{"compound": "ZnTe", "space_group": "F-43m", "system": "Ga on Zn's site, charge +1", "method": "PBEsol", "Ga self-force constant (same in all directions) [eV/Å²]": 7.5}